the reaction Ta(NH2)Cp(CO)* → Ta(NH2)(Cp)* + CO* on N-terminated ε-TaN(10-11) by r2SCAN+rVV10//rev-vdW-DF2 (remark: this method puts whole depositions too far uphill) => reaction energy (each species adsorbed separately) 0.88 eV
amorphous InGaZnO4, O atom (bonded to 2 In and 1 Zn; 3.38 Å from the defect) at an O vacancy (charge 0; the missing O was bonded to 1 In, 1 Ga and 1 Zn; nearest metals In at 1.8 Å, Zn at 1.9 Å, Ga at 2.3 Å, In at 2.9 Å and In at 3.5 Å) by LAK on r2SCAN geometries (remark: such values missed their lab check; a learned potential made the glass) => quadrupole coupling C_Q of ¹⁷O 4.78 MHz
SiBr₂(CH₃)₂ on Mo(110) by r2SCAN+rVV10//rev-vdW-DF2 (remark: the same calculation in rev-vdW-DF2 missed its lab check) => adsorption energy (negative if bound) -1.06 eV, formation energy (against CH4(g), SiH4(g), HBr(g) and H2(g)) -2.48 eV
Zr4Al3 (P6/mmm), Zr on Al's site paired with interstitial Al, lowest such form found by r2SCAN + dilute-defect thermodynamics with r2SCAN vibrations (remark: not checked against measurements; uses lower magnetic states in which it wasn't relaxed) => log10 of the equilibrium concentration per lattice site at 400 °C (stoichiometric crystal) -33.5, log10 of the equilibrium concentration per lattice site at 400 °C (0.2 at.% excess Al) -37.0, log10 of the equilibrium concentration per lattice site at 400 °C (0.2 at.% excess Zr) -29.9
third transition state in the aqueous cleavage of the Zr-N bond of Zr(OH)3-NHZr(OH)3 (a cluster model of the oxidised surface of a nitride of Zr) by H2O2 (keeping its O-O bond), 3 further explicit waters, etchant at 1 mol/L, a path on which the metal first binds the new group; at this point: Zr-O forms and H transfer by ωB97M-V/SMD//B3LYP-D4 => Zr-N Wiberg bond order (bond to the leaving group) 0.38, intrinsic atomic orbital charge on the central Zr 1.67 e, intrinsic atomic orbital charge on the leaving N -0.97 e, Zr-O Wiberg bond order (forming bond) 0.43
decomposition of surface-bound H₂ to 2 surface-bound hydrogen atoms on the Pt(111) facet by harmonic transition-state theory on rev-vdW-DF2 (remark: this method missed its lab check on barriers; the path may rise further; probably too high; it probably has a faster way to split; only an estimate, as no saddle converged) => log10 of the forward rate constant in s⁻¹ (200 °C) 11.7, log10 of the forward rate constant in s⁻¹ (300 °C) 11.8, log10 of the forward rate constant in s⁻¹ (400 °C) 11.8, log10 of the backward rate constant in s⁻¹ (300 °C, per site at unit coverages) 6.7, log10 of the reaction probability per collision from the gas (300 °C) -0.2
substitutional O on the Se site in freestanding GaSe monolayer by HSE06 => most stable charge with Fermi level in mid gap 0.00 e, only stable charge 0.00 e
the gas-phase protolysis MoF6 + N2H4 → Mo(NH2NH)F5 + HF by ωB97X-D3(BJ) => Mo-N distance (new bond in the first product) 2.01 Å, Mo-N Mayer bond order (new bond in the first product) 1.60, Hirshfeld charge on the Mo in the first product 1.00 e, H-F distance (new bond in the second product) 0.93 Å, H-F Mayer bond order (new bond in the second product) 0.97
wurtzite AlN (P63mc), vacancy of Al next to interstitial H, charge 0, Cs symmetry by PBEsol at r2SCAN's lattice (remark: the ground state's spin is unsure) => bond length H-N (at the defect) 1.040 Å, distance H···N (to the nearest acceptor that the defect's H faces) 2.504 Å
reactant complex (RC) of HfI₄(g) + cyclo[NHSiH₂NHSiH₂](g) → Hf(NHSiH₂NHSiH₂I)I₃(g), singlet; second reactant: a molecular model of a silazane ring of two Si; surface modeled: silicon nitride by ωB97M-V//ωB97X-D3(BJ) (remark: not checked against measurements; a structure keeps a stray imaginary mode) => enthalpy at 298 K relative to the separated reactants -91.6 kJ/mol
gas-phase reaction NiHCl → Ni + HCl by PBE0-D3(BJ) => magnitude of the transition state's imaginary frequency 508 cm-1, Ni-H distance in the transition state (breaking bond) 1.546 Å, Ni-Cl distance in the transition state (breaking bond) 2.294 Å, Cl-H distance in the transition state (forming bond) 1.570 Å
BN (F-43m), Cu on B's site, in its lowest form at each charge by DD-r2SCAN (remark: not checked against measurements) => relaxation volume (charge -1, Fermi level at the valence band top) 9.5 Å³, relaxation volume (charge -1, Fermi level at the conduction band bottom) 8.9 Å³, slope of the formation energy with tensile biaxial strain in the (001) plane (charge -1, Fermi level at the valence band top, minimum over orientations) -451 meV/%, slope of the formation energy with tensile biaxial strain in the (001) plane (charge -1, Fermi level at the valence band top, maximum over orientations) -345 meV/%, slope of the formation energy with tensile strain under uniaxial stress along [110] (charge -1, Fermi level at the valence band top, minimum over orientations) -227 meV/%, slope of the formation energy with tensile strain under uniaxial stress along [110] (charge -1, Fermi level at the valence band top, maximum over orientations) -174 meV/%
I atom transfer from adsorbed Al(CH₃)₂ClI to the Al-terminated Al₃Ti(110) surface, leaving Al(CH₃)₂Cl* by harmonic transition-state theory on r2SCAN+rVV10//rev-vdW-DF2 (remark: the same calculation in rev-vdW-DF2 missed its lab check on barriers) => log10 of the forward rate constant in s⁻¹ (200 °C) 7.3, log10 of the forward rate constant in s⁻¹ (300 °C) 8.3, log10 of the forward rate constant in s⁻¹ (400 °C) 9.0
monoclinic ZrO₂ (P2₁/c), H-Y pair (Hᵢ–Y_Zr), charge 0, C1 symmetry, local vibrational mode: the 2nd highest of 2, a bend or wag of H across its bond to O by HSE06 at r2SCAN's lattice => harmonic wavenumber 903 cm-1
amorphous Si3N4 with 4.3 NH2 and 4.3 NH per nm², reaction N-H* + Mo(NtBu)2(NMe2)2 → N-Mo(NtBu)2(NMe2)* + HNMe2 (Mo(NtBu)2(NMe2)2 = bis(tert-butylimido)bis(dimethylamido)molybdenum), 2.33 nm² cell by HSE06-D3(BJ)//r2SCAN+rVV10 (remark: not checked against measurements; its edge-sharing tetrahedra may be unusually reactive; one patch of a glass that a learned potential made; the slab has a lower form) => reaction energy (from the separated reactants to the separated products) -1.00 eV
Ge(111) with a monolayer of H (one on each outermost Ge atom), etch step (*Ge)GeI3 → *GeI + GeI2(g) (GeI2 leaving), 1.25 nm² supercell by transition-state theory on rev-vdW-DF2//r2SCAN+rVV10 (remark: r2SCAN+rVV10 missed its lab check on barriers) => log10 of the rate constant of crossing the barrier in s⁻¹ (25 °C) 0.7, log10 of the rate constant of crossing the barrier in s⁻¹ (250 °C) 5.9, log10 of the rate constant of crossing the barrier in s⁻¹ (600 °C) 8.6
ruthenium–barium neutral-atom pair in isolation, lowest state found, referenced to the free atoms by scalar-relativistic MP2 (remark: not checked against measurements) => interaction energy (0.35 Å apart) 9069.1 eV, interaction energy (0.4 Å apart) 6273.7 eV, interaction energy (0.45 Å apart) 4531.7 eV, interaction energy (0.5 Å apart) 3357.4 eV, interaction energy (0.6 Å apart) 1900.0 eV, interaction energy (0.7 Å apart) 1096.5 eV
zinc blende AlN co-doped with 25% Mg and 8.33% Mo on the cation sites, fully relaxed, single Al₃₂Mg₁₂Mo₄N₄₈ SQS by r²SCAN (remark: not checked against measurements) => lattice constant a 4.484 Å
Si(001) with an overlayer of SiO₂ (model 2), Si atom (bonded to 2 O at 1.61 to 1.63 Å and 2 Si at 2.32 to 2.35 Å; 2.3 Å from the defect's centre; 1.3 Å into the Si from the interface) at a regular Si-Si bond with added H (charge 0; spin moment 1 μB; 1.8 Å into the Si from the interface) in a stack by r2SCAN ΔSCF on HSE06 geometries (remark: atoms' shifts narrowly missed their lab check; one small model of the interface; the mean of any spin-split line; atoms move off their sites; the passivant doesn't stay bonded at the defect; the named bond stays whole, and another breaks; the frozen core made Si's shifts 12% too large in test molecules) => core-level Si 2p binding-energy shift (relative to the same atom without the defect) -0.15 eV
amorphous gallium zinc oxide with an atomic Ga:Zn ratio of 1:1, Zn atom (bonded to 5 O; 3.71 Å from the defect) at interstitial H (charge -1; as a hydroxyl; nearest metals Ga at 2.4 Å, Ga at 2.5 Å, Zn at 2.5 Å, Ga at 2.7 Å and Ga at 2.9 Å) by LAK on r2SCAN geometries (remark: such values missed their lab check; a learned potential made the glass; metals trap two of the electrons, and in HSE06 such forms are almost never as stable as charge +1; includes a lasting rearrangement of the glass) => quadrupole coupling C_Q of ⁶⁷Zn 13.4 MHz
amorphous Al2O3 with 7.2 OH per nm², bis(ethylcyclopentadienyl)ruthenium adsorbed on a full inhibitor layer of bis(dimethylamino)dimethylsilane (bound by SiMe2(NMe2)2 + H* → SiC4H12N* + C2H7N; 1.8 per nm²), 1.11 nm² cell by transition-state theory on r2SCAN+rVV10 (remark: not checked against measurements; one patch of a glass that a learned potential made; the slab has a lower form; with estimated vibrations) => Arrhenius activation energy of molecular desorption (250 °C) 0.60 eV, log10 of the prefactor of molecular desorption in s⁻¹ (250 °C) 18.2, log10 of the rate constant of molecular desorption in s⁻¹ (150 °C) 11.1, log10 of the rate constant of molecular desorption in s⁻¹ (250 °C) 12.5
gas-phase dissociative electron attachment e⁻ + 1-C6H12 → CH3CH2CH2CHCHCH2⁻ + H, parent molecule: 1-hexene by ωB97M-V//ωB97X-D3(BJ) (remark: not checked against measurements) => thermochemical threshold energy at 0 K 3.04 eV
fluorinated bixbyite In2O3(111), with 3.4 F per nm², ligand transfer F* + BCl3 → Cl* + BFCl2, which hands Cl to a top In atom (originally bonded to 3 O and 3 F), 1.78 nm² cell by transition-state theory on RPBE//r2SCAN+rVV10 (remark: r2SCAN+rVV10 missed its lab check on barriers; a higher saddle may lie on the way; a lower path may exist; the barrier may be largely the molecule's release from another site) => log10 of the rate of crossing the barrier in s⁻¹ (from the gas at 1 Torr, per free site, 350 °C) -7.2, log10 of the rate constant of crossing the barrier in s⁻¹ (from the adsorbed state, 150 °C) -3.6, log10 of the rate constant of crossing the barrier in s⁻¹ (from the adsorbed state, 250 °C) -0.3, log10 of the rate constant of crossing the barrier in s⁻¹ (from the adsorbed state, 350 °C) 1.9
copper–arsenic neutral-atom pair in isolation, energetically lowest electronic state obtained by scalar-relativistic r2SCAN => highest occupied orbital energy (2 Å apart) -5.44 eV
the reaction Ru(acac)2* → Ru(acac)* + acac* on Al-terminated RuAl(100), acac: acetylacetonate by r2SCAN+rVV10//rev-vdW-DF2 (remark: this method puts whole depositions too far uphill) => reaction energy (each species adsorbed separately) 0.81 eV
Rh₂Si (Pnma), (111) slab, outer planes as cut: Rh/Rh/Rh/Rh at depths of 0.0/0.2/0.3/0.5 Å, axes: 5.5 × 3.9 × 7.4 Å by r2SCAN+rVV10//rev-vdW-DF2 (remark: not checked against measurements) => work function 4.5 eV
non-crystalline In–Ga–Zn oxide with [In]:[Ga]:[Zn] = 3:1:1, O atom (bonded to 3 In at 2.04 to 2.16 Å), quenched, defect-free, sample ID 3 by r2SCAN with semicore states (remark: such values missed their lab check; a learned potential made the glass) => quadrupole coupling C_Q of ¹⁷O 2.96 MHz
clean Cu(111), reaction C5H9O2* + H2 → tBuCOOH + H* at a full inhibitor layer of pivalic acid (bound by tBuCOOH → C5H9O2* + ½ H2; 3.4 per nm²), 1.48 nm² surface unit cell by optB88-vdW//r2SCAN+rVV10 (remark: r2SCAN+rVV10 missed its lab check on layers' densities and losses) => activation barrier (from the adsorbed state) 0.76 eV, transition-state energy (relative to the separated reactants) 0.64 eV, reaction energy (from the separated reactants to the adsorbed products) 0.08 eV, reaction energy (from the separated reactants to the separated products) 0.77 eV, desorption energy of the gaseous product 0.69 eV
the reaction SiHCl2* → SiHCl* + Cl* on Si-terminated hexagonal MoSi2(10-11) by harmonic transition-state theory on rev-vdW-DF2 (remark: this method missed its lab check on barriers) => log10 of the forward rate constant in s⁻¹ (200 °C) 11.8, log10 of the forward rate constant in s⁻¹ (300 °C) 11.9, log10 of the forward rate constant in s⁻¹ (400 °C) 11.9, log10 of the backward rate constant in s⁻¹ (300 °C, per site at unit coverages) 6.1
WO₂F* → WO₂* + F* on the Si-terminated tetragonal WSi₂(112) surface by r2SCAN+rVV10//rev-vdW-DF2 (remark: the same calculation in rev-vdW-DF2 missed its lab check) => activation barrier from the adsorbed reactant 0.62 eV
interstitial hydrogen in amorphous indium gallium oxide (In:Ga = 1:2), mean value over the sites by HSE06 (relaxed in HSE06) + transition-state theory with r2SCAN prefactors (remark: a learned potential made the glass; not checked against measurements; in r2SCAN it would probably ionise first at some sites) => log10 of the lowest-barrier hop's rate per second (charge -1, H moves among the metals, at 100 °C) 0.9, log10 of the lowest-barrier hop's rate per second (charge -1, H moves among the metals, at 250 °C) 4.4, log10 of the lowest-barrier hop's rate per second (charge -1, H moves among the metals, at 400 °C) 6.3
second TS in the Ti-O bond-breaking reaction of the TiO₂ model cluster Ti(OH)₃-OTi(OH)₃ with HF₂⁻(aq), 3 further explicit waters, etchant at 1 mol/L, a path on which the metal first binds the new group; at this point: Ti-F forms by ωB97M-V/SMD//B3LYP-D4 => Ti-O Wiberg bond order (bond to the leaving group) 0.76, intrinsic atomic orbital charge on the central Ti 1.54 e, intrinsic atomic orbital charge on the leaving O -0.75 e, Ti-F Wiberg bond order (forming bond) 0.08